Task: estimate the GGA-PBEsol result for the (11-20) surface plane of CuPd$_6$Ba$_2$P (R-3m) (6.8 Å thick layer).
Answer: specific surface energy 0.95 J/m^2

Task: estimate the r²SCAN result for the (001) surface plane of Ga$_2$PtCa (Cmcm) (13.8 Å thick layer).
Answer: specific surface energy 1.15 J/m^2

Q: What does PET-MAD-S 1.6 (machine-learned potential) give for the (100) surface plane of GaNa$_4$I$_5$ (C2/m) (13.1 Å thick layer)?
A: The specific surface energy is 0.31 J/m^2.

Task: estimate the vdW-DF3-opt2 result for the (110) surface plane of CuNiRu$_2$ (P4/mmm) (5.4 Å thick layer) (remark: doubtful: it includes the strain energy of another functional's geometry).
Answer: specific surface energy 2.73 J/m^2

Task: estimate the GGA-PBEsol result for the (001) surface plane of Ag$_2$Pd$_5$ (C2/c) (7.1 Å thick layer).
Answer: specific surface energy 1.81 J/m^2

Q: What does AM05 give for the (100) surface plane of GaAg$_2$Sr$_2$ (C2/c) (20.0 Å thick layer) (remark: doubtful: it includes the strain energy of another functional's geometry)?
A: The specific surface energy is 0.73 J/m^2.

Task: estimate the r²SCAN result for the (101) surface plane of Cu$_2$P (P4/nmm) (12.2 Å thick layer).
Answer: specific surface energy 0.57 J/m^2

Q: What does WC give for the (10-10) surface of FeGa2Al6 (P-62m) (12.1 Å film) (remark: doubtful: it includes the strain energy of another functional's geometry)?
A: The specific surface energy is 0.96 J/m^2.

Q: What does revTPSS give for the (010) surface of Rb2Se5 (C2/m) (21.2 Å film) (remark: doubtful: it includes the strain energy of another functional's geometry)?
A: The specific surface energy is 0.20 J/m^2.

Task: estimate the r²SCAN result for the (010) surface plane of FeTi$_5$N$_6$ (C2/m) (8.9 Å thick layer) (remark: not the ground state).
Answer: specific surface energy 3.01 J/m^2

Q: What does optB88-vdW give for the (100) surface plane of ordered In$_{0.25}$Ga$_{0.75}$ (I4/mmm) (6.1 Å thick layer) (remark: doubtful: it includes the strain energy of another functional's geometry)?
A: The specific surface energy is 0.47 J/m^2.

Q: What does r²SCAN give for the (010) surface plane of Sn$_5$In$_4$ (C2/m) (7.2 Å thick layer)?
A: The specific surface energy is 0.32 J/m^2.

Q: What does r²SCAN give for the (010) surface plane of NiPdGeSi (Pmc2$_1$) (11.8 Å thick layer)?
A: The specific surface energy is 1.72 J/m^2.

Q: What does HSE give for the (10-10) surface plane of Bi$_2$NiAu (P-3m1) (11.3 Å thick layer) (remark: doubtful: it includes the strain energy of another functional's geometry)?
A: The specific surface energy is 0.53 J/m^2.

Q: What does SevenNet-l3i5 (machine-learned potential) give for the (100) surface of LaHfNbN3 (P21/m) (11.1 Å film)?
A: The specific surface energy is 1.64 J/m^2.

Task: estimate the PBEsol+D3 result for the (010) surface of InGa4As4Sb (Imm2) (8.3 Å film) (remark: doubtful: it includes the strain energy of another functional's geometry).
Answer: specific surface energy 0.78 J/m^2

Q: What does MACE-MPA-0 (machine-learned potential) give for the (110) surface plane of AlRuCrHf (F-43m) (15.4 Å thick layer)?
A: The specific surface energy is 1.75 J/m^2.

Task: estimate the vdW-DF-cx result for the (101) surface plane of Sc$_2$O (I4$_1$/amd) (11.9 Å thick layer) (remark: doubtful: it includes the strain energy of another functional's geometry).
Answer: specific surface energy 1.96 J/m^2

Q: What does MACE-MPA-0 (machine-learned potential) give for the (110) surface plane of CuSc$_4$Mg$_3$ (P4/mmm) (9.2 Å thick layer)?
A: The specific surface energy is 1.03 J/m^2.

Task: estimate the PET-OMat-S (machine-learned potential) result for the (11-20) surface plane of ordered Cs$_{0.2}$Rb$_{0.8}$I (R-3m) (7.8 Å thick layer).
Answer: specific surface energy 0.15 J/m^2

Q: What does GGA-PBEsol give for the (100) surface plane of YTe$_2$ (P4/nmm) (19.7 Å thick layer)?
A: The specific surface energy is 0.50 J/m^2.

Q: What does GGA-PBEsol give for the (10-11) surface plane of Co$_6$TaGe$_6$ (P6/mmm) (7.5 Å thick layer)?
A: The specific surface energy is 1.76 J/m^2.

Q: What does r²SCAN+rVV10 give for the (100) surface of Cd4SnSe5 (I4/mmm) (8.0 Å film)?
A: The specific surface energy is 0.53 J/m^2.

Task: estimate the GGA-PBEsol result for the (110) surface of B2 ScZn (Pm-3m) (9.3 Å film).
Answer: specific surface energy 1.48 J/m^2